{"formula": "PtSnTiS6", "sg": "R3", "xc": "HLE16", "hole conductivity effective mass (directional harmonic mean) [m_e]": 1.325}
{"formula": "Ra4S3O", "sg": "C2/m", "xc": "r²SCAN", "hole conductivity effective mass (directional harmonic mean) [m_e]": 0.552, "highest Γ-point phonon frequency of the simulation cell [cm-1]": 269.5, "mixing enthalpy with respect to P63/mmc RaO and P63/mmc RaS [meV/atom]": 87.97}
{"formula": "Al2GaYN4", "sg": "P-42m", "xc": "GGA-PBEsol", "hole conductivity effective mass (directional harmonic mean) [m_e]": 1.614, "modulus of rigidity (Hill average) [GPa]": 58.74, "Young's modulus E in the Hill approximation [GPa]": 157.6, "elastic modulus C11 [GPa]": 215.8, "elastic modulus C12 [GPa]": 137.1}
{"formula": "ZnSnTe2", "sg": "P3m1", "xc": "MVS", "hole conductivity effective mass (directional harmonic mean) [m_e]": 0.311}
{"formula": "Hf2Rh2AsP", "sg": "P-4m2", "xc": "optB88-vdW", "hole conductivity effective mass (directional harmonic mean) [m_e]": 0.235, "modulus of rigidity (Hill average) [GPa]": 53.86, "Young's modulus E in the Hill approximation [GPa]": 145.0, "elastic modulus C11 [GPa]": 237.1, "elastic modulus C12 [GPa]": 102.4}
{"formula": "Zn2InPN4", "sg": "I-4", "xc": "optB86b-vdW+U", "hole conductivity effective mass (directional harmonic mean) [m_e]": 1.011}
{"formula": "InGeS3", "sg": "C2/m", "xc": "TASK", "remark": "doubtful", "hole conductivity effective mass (directional harmonic mean) [m_e]": 0.933}
{"formula": "KGaO2", "sg": "P63/mmc", "xc": "SCAN+rVV10", "remark": "doubtful", "hole conductivity effective mass (directional harmonic mean) [m_e]": 1.542}
{"formula": "NaH3N3C3O3Cl", "sg": "R3m", "xc": "OFR2", "remark": "doubtful", "hole conductivity effective mass (directional harmonic mean) [m_e]": 7.280}
{"formula": "InSbO3", "sg": "R3m", "xc": "MS-B86bl", "remark": "doubtful", "hole conductivity effective mass (directional harmonic mean) [m_e]": 2.028}
{"formula": "ordered Ba0.5Sr0.5Te", "sg": "R3m", "xc": "MGGAC", "hole conductivity effective mass (directional harmonic mean) [m_e]": 0.484}
{"formula": "Cd2Pb4Se3Te3", "sg": "Cm", "xc": "AM05", "hole conductivity effective mass (directional harmonic mean) [m_e]": 0.198}
{"formula": "MoMg4TeO10", "sg": "Amm2", "xc": "GGA-PBEsol", "hole conductivity effective mass (directional harmonic mean) [m_e]": 2.002, "highest Γ-point phonon frequency of the simulation cell [cm-1]": 828.8}
{"formula": "Al7As4Sb3", "sg": "R3m", "xc": "GAM", "hole conductivity effective mass (directional harmonic mean) [m_e]": 0.220}
{"formula": "AlGa3P2Sb2", "sg": "C2", "xc": "AK13", "hole conductivity effective mass (directional harmonic mean) [m_e]": 0.256}
{"formula": "VCuAuAgTe4", "sg": "P222", "xc": "OFR2", "hole conductivity effective mass (directional harmonic mean) [m_e]": 0.408, "mixing enthalpy with respect to P-42m Ag2CuVTe4 and P-42m Au2CuVTe4 [meV/atom]": -0.155}
{"formula": "Ga2CaS2Se2", "sg": "Cccm", "xc": "GGA-PBEsol", "hole conductivity effective mass (directional harmonic mean) [m_e]": 0.646, "modulus of rigidity (Hill average) [GPa]": 24.02, "Young's modulus E in the Hill approximation [GPa]": 60.22, "polycrystalline Poisson's ratio ν (Hill average)": 0.253, "polycrystalline longitudinal sound velocity [km/s]": 4.183}
{"formula": "Mg5BaP4", "sg": "P-3m1", "xc": "r²SCAN", "hole conductivity effective mass (directional harmonic mean) [m_e]": 0.348}
{"formula": "BiInK2I4Br2", "sg": "P1", "xc": "GGA-PBEsol", "hole conductivity effective mass (directional harmonic mean) [m_e]": 0.172, "modulus of rigidity (Hill average) [GPa]": 4.40, "Young's modulus E in the Hill approximation [GPa]": 11.95, "highest Γ-point phonon frequency of the simulation cell [cm-1]": 132.9, "mixing enthalpy with respect to R3 K2InBiBr6 and R3 K2InBiI6 [meV/atom]": 3.453, "polycrystalline Poisson's ratio ν (Hill average)": 0.358}
{"formula": "Zn3CdSeTe3", "sg": "R3m", "xc": "GGA-PBEsol", "hole conductivity effective mass (directional harmonic mean) [m_e]": 0.177, "modulus of rigidity (Hill average) [GPa]": 21.31, "Young's modulus E in the Hill approximation [GPa]": 56.03, "elastic modulus C11 [GPa]": 82.69, "elastic modulus C12 [GPa]": 34.97, "elastic modulus C13 [GPa]": 32.39}
{"formula": "ZrGaCN", "sg": "R3m", "xc": "OFR2", "remark": "doubtful", "hole conductivity effective mass (directional harmonic mean) [m_e]": 0.299}
{"formula": "CuCa2O2Cl", "sg": "R-3m", "xc": "LDA+U", "hole conductivity effective mass (directional harmonic mean) [m_e]": 3.663}
{"formula": "YHSe2", "sg": "P21/m", "xc": "rVV10", "hole conductivity effective mass (directional harmonic mean) [m_e]": 0.529, "modulus of rigidity (Hill average) [GPa]": 15.24, "Young's modulus E in the Hill approximation [GPa]": 38.51, "polycrystalline Poisson's ratio ν (Hill average)": 0.264}
{"formula": "Sc2O2BrI", "sg": "P4mm", "xc": "DFT-LDA", "hole conductivity effective mass (directional harmonic mean) [m_e]": 0.537}
{"formula": "Ba2CaSnSe3S", "sg": "Pm", "xc": "r²SCAN", "remark": "doubtful", "hole conductivity effective mass (directional harmonic mean) [m_e]": 0.495}
{"formula": "ScPdAs", "sg": "F-43m", "xc": "vdW-DF-cx", "hole conductivity effective mass (directional harmonic mean) [m_e]": 0.193, "modulus of rigidity (Hill average) [GPa]": 39.18, "Young's modulus E in the Hill approximation [GPa]": 105.1, "elastic modulus C11 [GPa]": 141.7, "elastic modulus C12 [GPa]": 94.69}
{"formula": "NaK2As", "sg": "F-43m", "xc": "mBEEF", "hole conductivity effective mass (directional harmonic mean) [m_e]": 0.543}
{"formula": "Zn4Hg2TeSSe4", "sg": "C2", "xc": "r²SCAN+D4+SOC", "hole conductivity effective mass (directional harmonic mean) [m_e]": 0.178, "mixing enthalpy with respect to Imm2 HgZn2SSe2 and Imm2 HgZn2TeSe2 [meV/atom]": 0.907}
{"formula": "Ca2PCl", "sg": "R-3m", "xc": "GLLB-SC", "hole conductivity effective mass (directional harmonic mean) [m_e]": 0.847}
{"formula": "InSrO6I", "sg": "P312", "xc": "r²SCAN", "hole conductivity effective mass (directional harmonic mean) [m_e]": 4.764}
{"formula": "AcNaSbH", "sg": "P-6m2", "xc": "TASK", "hole conductivity effective mass (directional harmonic mean) [m_e]": 0.723}
{"formula": "Sn3ZrS8", "sg": "R-3m", "xc": "r²SCAN", "hole conductivity effective mass (directional harmonic mean) [m_e]": 0.923}